Computed values

crystal & system & method & interatomic distance d(N-Br) [Å] \\
\hline
gaseous NBr⁻ & quartet, in loosely held pieces, anion of: nitrogen monobromide & ωB97X-D3(BJ) & 2.952 \\